First-principles data

clean GaN(10-10) surface, Cl atom (in AlCl2; bonded to Al) of reacted AlCl3 (split into AlCl2 (on Ga and N) and Cl (on Ga)), coverage 1.01 per nm² / r2SCAN ΔSCF on r2SCAN+rVV10 geometries (remark: its lab check passed, but had no case like this; other products may be lower) / Cl 2p3/2 binding energy (referenced to the vacuum level of the adsorbate-free surface, calibrated to one measured line) 204.42 eV
bare Co(0001), Cl atom (in Cl4W; bonded to W, and to 2 Co of the surface; Cl-W 2.40 Å, Cl-surface Co 2.53 to 2.61 Å) of reacted WCl6 (split into Cl4W (on Co) and 2 × Cl (on Co)), coverage 1.19 per nm² / r2SCAN ΔSCF on r2SCAN+rVV10 geometries (remark: its lab check passed, but had no case like this; other products may be lower) / E_B(Cl 2p3/2) (E_F = 0, calibrated to one experimental line) 198.65 eV
clean InP(110) surface, Cl atom (in Cl2HSi; bonded to Si; one of 2 alike) of reacted SiHCl3 (split into Cl2HSi (on P) and Cl (on In)), coverage 0.68 per nm² / r2SCAN ΔSCF on r2SCAN+rVV10 geometries (remark: its lab check passed, but had no case like this; other products may be lower) / Cl 2p3/2 binding energy (referenced to the vacuum level of the adsorbate-free surface, calibrated to one measured line) 205.05 eV
bare Ta(110) slab, Cl atom (in Cl3W; bonded to W, and to 3 Ta of the surface; one of 3 alike) of the adsorbed product of the step WCl4* → WCl3* + Cl* (earlier: WCl5 dissociates at its bond to Cl), coverage 0.81 per nm² / PBEsol ΔSCF on r2SCAN+rVV10 geometries (remark: its lab check passed, but had no case like this; the product may have lower forms) / E_B(Cl 2p3/2) (E_F = 0, calibrated to one experimental line) 200.14 eV
Si(111)-2×2 with adatoms plus rest atoms, clean, Cl atom (bonded to Si of the surface) of reacted HCl (split into Cl (on Si) and H (on Si)), coverage 0.65 per nm² / r2SCAN ΔSCF on r2SCAN+rVV10 geometries (remark: the real surface's full reconstruction is left out; other products may be lower) / Cl 2p3/2 binding energy (referenced to the vacuum level of the adsorbate-free surface, calibrated to one measured line) 203.77 eV
bare α-Al2O3(0001), Cl atom (in Cl2OW; bonded to W, and to Al of the surface) of reacted WOCl4 (split into Cl2OW (on Al and O) and 2 × Cl (on Al)), coverage 0.73 per nm² / r2SCAN ΔSCF on r2SCAN+rVV10 geometries (remark: its lab check passed, but had no case like this; other products may be lower) / Cl 2p3/2 binding energy (referenced to the vacuum level of the adsorbate-free surface, calibrated to one measured line) 205.00 eV
bare Cu(110) slab, Cl atom (bonded to 2 Cu of the surface) of the adsorbed product of the step MoO2Cl2 → MoO2Cl* + Cl*, coverage 0.93 per nm² / PBEsol ΔSCF on r2SCAN+rVV10 geometries (remark: its lab check passed, but had no case like this; not fully relaxed in its magnetic state; the product may have lower forms) / E_B(Cl 2p3/2) (E_F = 0, calibrated to one experimental line) 198.12 eV
Ge(100)-(2×1) with one OH and one H coadsorbed on each dimer in a non-alternating arrangement along the row, Cl atom (in AlCl2; bonded to Al; one of 2 alike) of the adsorbed product of the step O-H* + AlCl3 → O-AlCl2* + HCl, coverage 0.78 per nm² / HSE06 ΔSCF on r2SCAN+rVV10 geometries (remark: its lab check passed, but had no case like this; the product may have lower forms) / Cl 2p3/2 binding energy (referenced to the vacuum level of the adsorbate-free surface, calibrated to one measured line) 203.66 eV